- potassium palladium selenide (KPdSe) (P6₃/mmc): r²SCAN formation energy from the elements -0.76 eV/atom
- niobium rhodium arsenide (NbRhAs) (Pnma): r²SCAN formation energy from the elements -0.66 eV/atom